With r²SCAN, we obtain for crystalline BAs (F-43m) containing 3.12 O_As impurities per hundred As sites (1.1×10²¹ cm⁻³) (non-SOC calculation, ordered array of charge-neutral dopants, local symmetry C2v, undoped lattice constants from r2SCAN) (remark: not checked against measurements; another form is close in energy, and other methods may prefer it) a conduction-band velocity normalised to the undoped value, after correction for supercell folding, at the energy to which one electron per dopant would fill the band of 0.93, a conduction-band spectral weight after unfolding, at the energy one electron per impurity atom would reach of 73 %, a relative O weight in conduction-band states at the one-electron-per-dopant filling level of 0.9 % and a projected weight of the undoped conduction band on the atom to be replaced, at the level one electron per dopant would reach of 1.7 %.
With LAK on r²SCAN geometries, we obtain for InAs (F-43m) with N on 6.25% of the As sites (1.1×10²¹ cm⁻³) (periodic array of neutral dopants, at the undoped r2SCAN+rVV10 lattice, no spin-orbit coupling) (remark: not checked against measurements) a conduction-band velocity normalised to the undoped value, after correction for supercell folding, at the energy to which one electron per dopant would fill the band of 1.02, a conduction-band spectral weight after unfolding, at the energy one electron per impurity atom would reach of 56 %, a relative N weight in conduction-band states at the one-electron-per-dopant filling level of 7.7 % and a projected weight of the undoped conduction band on the atom to be replaced, at the level one electron per dopant would reach of 3.2 %.